Computed values

## gaseous Pt(OH)(hfac)⁻, doublet, anion of: (hexafluoroacetylacetonato)(hydroxo)platinum
ωB97X-D3(BJ) results
Pt Hirshfeld charge: 0.04 e
Hirshfeld charge on the hydroxyl group: -0.39 e
Hirshfeld charge on the hexafluoroacetylacetonato ligand: -0.66 e
Pt Hirshfeld spin population: 0.83
integrated spin density on the OH ligand (Hirshfeld partitioning): 0.08
summed Hirshfeld spin population over the hfac ligand atoms: 0.09